r2SCAN ΔSCF gives a Zn atom (neighbours O at 2.09, 2.11, 2.13, 2.17 and 2.40 Å; H at 1.78 Å; nearest metal Zn at 2.78 Å; 1.78 Å from the defect) at interstitial H (charge -1; as H on metal; nearest metals Zn at 1.8 Å, In at 1.9 Å, In at 2.9 Å, In at 3.3 Å and In at 3.4 Å) in amorphous phase of In-Ga-Zn-O with 10:1:1 cation stoichiometry (remark: not checked against measurements; a learned potential made the glass; the structure isn't a minimum in HSE06; usually not the lowest form at this charge; without the cell's charged background, about 0.2 eV higher per unit of positive charge) a ΔBE(Zn 2p) relative to the Zn mean in the defect-free film of -0.25 eV.
PBEsol predicts that the band of the Si-O stretch of OH bonded to Si (mixed with the bend of OH bonded to Si; the lower in wavenumber of 2 such; 2 modes per cell) at the reacting site after the step O-H* + SiMe3(OEt) → O-SiMe2(OEt)* + CH4 on α-cristobalite SiO2(101) with 4.9 single silanols per nm² (1.6 nm² cell) (remark: such values missed their lab check in r2SCAN+rVV10; the product may have lower forms) has a mean harmonic wavenumber weighted by IR intensity of 912 1/cm.
r2SCAN+rVV10 gives a shorted capacitor of polar (Pca21) HfO2 (001) between RhAl(110) electrodes (8 cation planes thick, CsCl-type RhAl strained to fit the film, abrupt single-domain model, polarization counted from cubic fluorite, polarized from bottom to top, with one O moved from the film's outermost layer into the electrode at the top interface, one per 79 Å², neutral cell) (remark: not checked against measurements; an electrode reconstructed) an electron donation from the defect to the bottom electrode (BE) atoms by Bader partitioning of -0.02, an electrons transferred from defect to top-electrode atoms (Bader) of -0.56, a q_Bader of the moved O of -1.49 e and a depth of the moved O beyond the electrode's interfacial metal plane of 0.80 angstrom.
rev-vdW-DF2 predicts that the reaction Ir(C2H4)2(acac)* → Ir(CH3C(O)CC(CH3)O)(C2H4)2* + H* on Ir(211) precovered with 7.7 NH per nm² (1.82 nm² cell, acac: acetylacetonate) (remark: this method missed its lab check on clean surfaces' barriers; the barrier may be far too high, as the path may not begin at the reactant's lowest pose) has an intrinsic activation energy of the surface step, from the adsorbed reactant of 1.81 eV and an energy of the activated complex relative to the reactant in the gas phase of 0.35 eV.
HSE06 on r2SCAN+rVV10 geometries gives tetragonal (P42/nmc) HfO2 with Tb on 18.8% of the cation sites and compensating vacancies on 4.69% of the O sites (stress-free, one quasi-random Hf26Tb6O61 cell) (remark: the same calculation in r2SCAN+rVV10 missed its lab check; the polar phase is strongly distorted; the tetragonal cell is distorted, and is tetragonal only on average; nearer to cubic than to tetragonal) an energy difference from the polar Pca2_1 phase, E − E(Pca2_1) of -27.5 meV per formula unit.
transition-state theory on r2SCAN+rVV10 with PBEsol's prefactor predicts that a single Mo adatom at a close-packed step of V(110) (remark: this method missed its lab check on barriers; the adatom is metastable, as it's lower once it enters or rearranges the surface) has a terrace diffusion hop rate per path at 25 °C of 7.4e+08 s⁻¹, a terrace diffusion hop rate per path at 100 °C of 3.6e+09 s⁻¹, a terrace diffusion hop rate per path at 250 °C of 2.2e+10 s⁻¹ and a terrace diffusion hop rate per path at 400 °C of 5.9e+10 s⁻¹.
one-shot HSE06 on r2SCAN+rVV10 orbitals and geometries gives an unsupported 6-cation-layer (100) slab cleaved from ferroelectric o-Hf₀.₅Zr₀.₅O₂ (Pca21) (polar axis along c, alternating Hf and Zr planes, 1 HCl adsorbed per 26 Å² surface cell on each side) (remark: not checked against measurements; the bare film is only metastable) a binding energy per adsorbed HCl relative to the pristine film (negative for favorable binding) of -1.356 eV.
transition-state theory on HSE06//r2SCAN+rVV10 with r2SCAN+rVV10's prefactor gives an isolated Cl adatom on the clean p(2×2) buckled-dimer Si(100) surface (remark: the same calculation in r2SCAN+rVV10 missed its lab check on barriers) an adatom hop rate per path along the second-easiest diffusion direction at 25 °C of 2.8e-16 s⁻¹, an adatom hop rate per path along the second-easiest diffusion direction at 100 °C of 1.3e-10 s⁻¹, an adatom hop rate per path along the second-easiest diffusion direction at 250 °C of 0.00038 s⁻¹ and an adatom hop rate per path along the second-easiest diffusion direction at 400 °C of 1.5 s⁻¹.
HSE06 gives N_C with additional H in the near-interface region of SiO₂/4H-SiC(112̄0) (distance 2.4 Å from interface 1 into 4H-SiC) (remark: one site in one model; involves a charge that breaks a bond of the interface's own; the passivant doesn't stay bonded at the defect; not checked against measurements) an Eb (positive = bound) vs. H_i at 6.8 Å depth in 4H-SiC, EF = E_CBM of 4H-SiC of 0.80 eV.
DD-r2SCAN predicts that Ti_Hf-V_Hf in zircon-type hafnium orthosilicate (lowest-energy structure taken separately for each charge) (remark: not checked against measurements) has a lowest principal elastic dipole moment at charge 0 (positive sign: defect expands the lattice) of -13.5 eV, a middle principal value of the elastic dipole tensor Pij at q = 0 (positive = expands the crystal) of -4.6 eV and a largest principal value of the elastic dipole tensor in charge state 0 (positive for lattice expansion) of -0.9 eV.
transition-state theory on RPBE with PBEsol's prefactor predicts that a single Rh adatom at an A step (with a square microfacet) of Pd(111) (remark: the same calculation in r2SCAN+rVV10 missed its lab check on barriers; the adatom is metastable, as it's lower once it enters or rearranges the surface; the slab's magnetism may be an artefact; only a scale, as the barrier is under 3 kT) has a terrace diffusion hop rate per path at 25 °C of 2.5e+11 s⁻¹, a terrace diffusion hop rate per path at 100 °C of 3.9e+11 s⁻¹, a terrace diffusion hop rate per path at 250 °C of 6.4e+11 s⁻¹ and a terrace diffusion hop rate per path at 400 °C of 8.4e+11 s⁻¹.
HSE06 ΔSCF on r2SCAN geometries gives an O atom (neighbours Zn at 1.95 Å (which has 4 O), In at 2.10 Å (5 O), In at 2.20 Å (5 O), In at 2.37 Å (6 O); 1.8 Å from the defect) at an O vacancy (charge +2; the missing O was bonded to 2 In and 2 Zn; nearest metals Zn at 1.8 Å, Zn at 2.0 Å, In at 2.4 Å, In at 2.4 Å and Ga at 3.1 Å) in amorphous phase of In-Ga-Zn-O with 5:1:3 cation stoichiometry (remark: not checked against measurements; a learned potential made the glass; includes a lasting rearrangement of the glass; without the cell's charged background, about 0.2 eV higher per unit of positive charge) a ΔBE(O 1s) relative to the O mean in the defect-free film of 0.19 eV.
HSE06 gives Co on Si's site in 3C-SiC (space group F-43m) (net spin 4 μB at charge -1 and 3 μB at charge -2) (remark: the spin is unsure; such values missed their lab check) a relaxation energy in charge state -1, from the equilibrium geometry of charge state -2 of 0.25 eV, a dimensionless Huang–Rhys coupling constant S for the defect relaxing in charge state -1 from its charge -2 geometry of 2.8, an effective phonon energy at charge -1, -1/-2 configuration coordinate of 81 meV, a relaxation energy in charge state -2, from the equilibrium geometry of charge state -1 of 0.25 eV, a dimensionless Huang–Rhys coupling constant S for the defect relaxing in charge state -2 from its charge -1 geometry of 2.7 and an effective phonon energy at charge -2, -1/-2 configuration coordinate of 81 meV.
LAK on r2SCAN geometries gives an O atom (bonded to 4 In; 3.71 Å from the defect) at an O vacancy holding two H (charge +2; as one H on metal and a hydroxyl; the missing O was bonded to 2 In and 1 Zn; nearest metals Zn at 1.8 Å, In at 2.2 Å, In at 2.5 Å, In at 3.4 Å and In at 3.4 Å) in amorphous In-Zn oxide (In:Zn = 5:1) (remark: such values missed their lab check; a learned potential made the glass) a ¹⁷O C_Q of 2.45 MHz.
PBEsol on rescaled r2SCAN geometries predicts that a freestanding 0.46 nm (0001) film of titanium (space group P6₃/mmc) (number of atomic layers N = 2) has a g(EF), electronic density of states per atom at the Fermi level of 2.58 states/(eV atom).
one-shot HSE06 on r2SCAN+rVV10 orbitals and geometries predicts that an unsupported (0001) nanosheet of 6 cation layers taken from the wurtzite polymorph of ZnO (P6_3mc) (2×2 supercell, 2 OH⁻ adsorbed on the positive surface and as many H⁺ on the negative surface per 36 Å² cell) (remark: this method missed its lab check; sensitive to the arrangement of H; the k-mesh can miss a band edge) has an IP (bulk VBM, P⁺ surface) of 5.38 eV and an ionisation potential from the bulk valence band maximum at the negatively polarised face of 5.91 eV.
ωB97M-V//ωB97X-D3(BJ) gives the gas-phase proton-transfer reaction Ga(CH₃)₃ + PH₃ → Ga(CH₃)₂(PH₂) + CH₄ (remark: this method missed its lab check on activation energies) a singlet TS enthalpy relative to isolated reactants (T = 298 K) of 113.8 kJ mol⁻¹.
ωB97M-V/C-PCM//B3LYP-D4 gives the aqueous cleavage of the Si-O bond of Si(OH)3-OC(O)CH3 (a cluster model of deposited SiO2) by acid hydrolysis with H3O⁺ (3 further explicit waters, etchant at 1 mol/L, associative path) (remark: this method missed its lab check; probably too high, as the hydronium must stay beside the bond) a free energy of the pre-reaction complex with respect to the isolated reactants at 25 °C of 35.4 kJ mol⁻¹, an activation free energy from the separated reactants to the first transition state (Si–O bond formation) at 25 °C of 63.6 kJ mol⁻¹, a free energy ΔG of the reaction intermediate referenced to infinitely separated reactants (adduct, 25 °C) of 44.2 kJ mol⁻¹, a free-energy change from the separated reactants to the second transition state (Si–O bond scission accompanied by hydrogen transfer) at 25 °C of 47.7 kJ mol⁻¹ and a Gibbs free energy of the product complex relative to the separated reactants at 25 °C of 24.7 kJ mol⁻¹.
harmonic transition-state theory on optB88-vdW//rev-vdW-DF2 predicts that the reaction Ru(CH3)Cp(CO)2* → Ru(CH2)Cp(CO)2* + H* on Ru(0001) precovered with 6.3 CH3 per nm² (slab cell with a surface area of 1.59 nm²) (remark: the same calculation in rev-vdW-DF2 missed its lab check on clean surfaces' barriers; the layer rearranges into a higher form than its reference, and a lower one may exist; the barrier may be too high, as the path starts above the reactants' lowest state; the search may have missed a lower arrangement of the layer; may be too fast, as any rise to the separated fragments isn't counted) has a log10 of the rate constant of the forward reaction in s⁻¹ at 200 °C of 6.9, a log10 of the rate constant of the forward reaction in s⁻¹ at 300 °C of 7.9 and a log10 of the rate constant of the forward reaction in s⁻¹ at 400 °C of 8.7.
r2SCAN+rVV10 predicts that the reaction GaCl3(g) → GaCl2* + Cl* (dissociative adsorption; GaCl2 goes to the In adatom and Cl to the N rest atom) at an adatom and the nearest rest atom (bare In and bare N) on clean InN(0001̄)-(2×2) surface with In adatoms (in-plane supercell area 1.30 nm²) (remark: this method missed its lab check on barriers; a higher saddle may lie on the way; a spin crossing wasn't calculated) has a forward reaction barrier from the adsorbed state of 3.89 eV, an ETS relative to separated reactants of -0.43 eV and an Ea,rev of 0.62 eV.
transition-state theory on r2SCAN+rVV10 predicts that the reaction Mg-O + NH3 → Mg-NH2 + H-O of one molecule with one Mg-O bond in MgSiO₃ (amorphous) (single typical site, bond length 2.19 Å, first shell of target Mg: 6 O, of leaving O: 1 Si and 3 Mg, angles to the bond at O: 90°, 90°, 99°) (remark: not checked against measurements; a learned potential made the glass; other bonds change too; the search is unsure in glasses with a metal; includes the molecule's move from another atom, where it may react more easily; leaves out any barrier to the bond's final parting; a higher saddle may lie on the way; no tunnelling or back reaction) has a log10 of the rate constant in s⁻¹ from the pre-reaction complex at 400 °C of -7.4 and a log10 of the rate constant in s⁻¹ from the pre-reaction complex at 900 °C of 1.4.
RPBE ΔSCF on r2SCAN+rVV10 geometries gives a C atom (bonded to 3 H and O) of intact adsorbed MeOH on adsorbate-free Pt(111) (adsorbate coverage of 0.94 per nm²) a C 1s core-level binding energy relative to EF (calibrated against one experimental peak) of 285.73 eV.
binary-encounter-Bethe (BEB) theory on G0W0 levels//ωB97X-D3(BJ) gives gaseous BMe(NH2)2 (name: diamino(methyl)borane) (remark: not checked against measurements) an electron-impact total ionization cross section (TICS) at 10 eV of 0.0739 Å², an electron-impact total ionization cross section (TICS) at 12 eV of 0.424 Å², an electron-impact total ionization cross section (TICS) at 15 eV of 1.50 Å², an electron-impact total ionization cross section (TICS) at 20 eV of 3.82 Å², an electron-impact total ionization cross section (TICS) at 30 eV of 7.28 Å² and an electron-impact total ionization cross section (TICS) at 50 eV of 10.2 Å².
HSE06 predicts that interstitial-type O defect near the boundary of non-crystalline HfO₂ on non-crystalline Al₂O₃ (d = 1.7 Å into a-Al₂O₃ (interface 1), coordination 2 Al + 1 Hf for charge +2 and 3 Al for charge -2, Fermi level at the a-HfO₂ valence-band maximum, μ from O₂ molecules) (remark: one site in one model; the defect moves or rebonds away from this site; its depth differs with its charge; not checked against measurements) has a formation energy of the +1 charge state of -0.24 eV.
HSE06 on r2SCAN geometries predicts that magnesium-doped SiGe (F-43m) with a dopant concentration of 7.3×10²⁰ atoms/cm³ (3.12% of the germanium replaced) (neutral dopants arranged periodically in an ordered alloy, fixed undoped r2SCAN cell, without spin-orbit interaction) (remark: not checked against measurements; its carriers are neither clearly free nor bound; the valence band edge is ill-defined) has a doping-induced energy shift of the lowest VBM sublevel, minority spin of -0.429 eV, a spectral weight of the lowest-energy component of the split valence band maximum in the minority-spin channel of 41 %, a ΔE_VBM (doped − undoped, 2nd-lowest sublevel, minority spin) of 0.556 eV and a spectral weight of the second-lowest VBM-derived level (minority spin) of 57 %.
HSE06 predicts that S_C-S_C in carbon (space group Fd3̄m) (lowest-energy structure taken separately for each charge) has a ΔE_form at ε_vol = -1.5% (hydrostatic), q = +2, EF at VBM of 771 meV, a ΔE_form at ε_vol = +1.5% (hydrostatic), q = +2, EF at VBM of -753 meV, a change in defect formation energy at -2% biaxial strain in the (001) plane, most favorable orientation, charge state +2, Fermi level at the VBM of 2077 meV, a change in defect formation energy at +2% biaxial strain in the (001) plane, most favorable orientation, charge state +2, Fermi level at the VBM of -1283 meV, a change in defect formation energy at -1% strain under uniaxial stress along [110] for charge state +2, most favorable orientation, Fermi level at the VBM of 513 meV and a change in defect formation energy at +1% strain under uniaxial stress along [110] for charge state +2, most favorable orientation, Fermi level at the VBM of -362 meV.
r2SCAN gives Cl_O in bixbyite indium(III) oxide (q = +1, point group C1) an interatomic distance d_Cl–In from the defect Cl, averaged over 2 adjacent In atoms of 2.445 angstrom and a net μ_spin of 0 μ_B.
r2SCAN predicts that an O atom (bonded to 1 In and 3 Zn; to 4 Zn without the defect; 3.55 Å from the defect) at an O vacancy (charge +2; the missing O was bonded to 1 Ga and 2 Zn; nearest metals Zn at 2.0 Å, Ga at 2.4 Å, Zn at 2.7 Å, Zn at 2.8 Å and Ga at 3.3 Å) in amorphous In-Ga-Zn oxide (In:Ga:Zn = 2:1:3) (remark: not checked against measurements; a learned potential made the glass; includes a lasting rearrangement of the glass; without the cell's charged background, about 0.2 eV higher per unit of positive charge; with the core hole its sign may differ) has an initial-state O 1s core-level shift (CLS) from the mean O binding energy in the defect-free film of 0.04 eV and an O 1s binding energy shift in the initial-state approximation, relative to the same atom without the defect of 0.29 eV.
rev-vdW-DF2 predicts that a parallel-stacked MoSi₂N₄ bilayer on the sliding path from AbBcBbA BcCaCcB to AbBcBbA CaAbAaC stacking (P⊥ = 1 GPa, sites bottom → top, anions uppercase) (remark: not checked against measurements; this method probably binds layers somewhat too strongly) has a sliding barrier ΔE of 14.98 meV per unit cell and an E_barrier/A for interlayer sliding of 2.051 meV Å⁻².
RPBE//r2SCAN+rVV10 predicts that the reaction In* + 3 F* + 2 THF(g) → In vacancy + InF3(THF)2(g) at a top In atom (originally bonded to 6 F) on (011̄2)-oriented InF₃ surface (1.17 nm² slab cell) (remark: not checked against measurements) has a net reaction energy per atom removed of 2.10 eV.
r2SCAN on HSE06 geometries predicts that Sr_Al in aluminum nitride (charge +2, spin 3/2, about Cs symmetry, nucleus: Sr with 5 N at 2.26 to 2.93 Å, part of the defect, 2.3 Å from the atom with the most spin) (remark: the ground state is unsure; rough, as it's sensitive to the k-mesh) has a CQ(⁸⁷Sr) of -25.2 MHz.
TASK on r2SCAN geometries gives silicon-doped BP (F-43m) with a dopant concentration of 6.7×10²⁰ atoms/cm³ (1.56% of the boron replaced) (periodic dopants in charge state q = 0, undoped lattice parameters from r2SCAN, w/o SOC) (remark: not checked against measurements) a band velocity renormalization v/v_undoped at the Fermi surface (corrected for Brillouin-zone folding) of 0.99, a spectral weight of the unfolded band at the Fermi surface of 98 %, a relative Si weight in the band's Fermi-surface states of 2.1 % and a host band weight on the substitution site before doping (at the Fermi surface) of 0.6 %.